Calculated properties

compound, symmetry, case, method, remark, result
CuBiOTe, P4/nmm, -0.5% biaxial strain in the (001) plane, GGA-PBE, doubtful, density of states within about 0.2 eV of the Fermi level 0.092 states/eV per atom
TiVO4, "I-4m2, #119", -, AM05, -, density of states within about 0.2 eV of the Fermi level 0.547 states/eV per atom; spin polarisation near the Fermi level 91.28 %; largest spin moment on one atom 0.933 μB